Calculated properties

tetragonal LuCu2O4 in I41/a, no. 88 by HSE => largest spin moment on one atom 0.457 μB